First-principles data

Cd2Ni3Si (space group R-3m) by r²SCAN -> DOS within ~0.2 eV of E_F 0.387 states/eV per atom
B1 Ga2 In1 Sb4 (space group No. 6), (001) in-plane biaxial strain of +3%, no out-of-plane cell relaxation by GGA-PBEsol (remark: doubtful: the average over energy may be far from the value at the Fermi level itself, and can even change the other way) -> DOS within ~0.2 eV of E_F 0.077 states/eV per atom
Co1 Cs1 S2 (space group No. 71), -1.2% [001] uniaxial strain by GGA-PBEsol -> DOS within ~0.2 eV of E_F 0.683 states/eV per atom, spin polarisation near the Fermi level -34.55 %, maximum spin magnetic moment on a single atom 0.459 μ_B, strain energy per atom 0.307 meV atom⁻¹, tension-positive uniaxial stress -0.278 GPa
As1 Cu3 Te4 (space group No. 121), -1% [100] uniaxial strain by DFT-LDA -> DOS within ~0.2 eV of E_F 0.442 states/eV per atom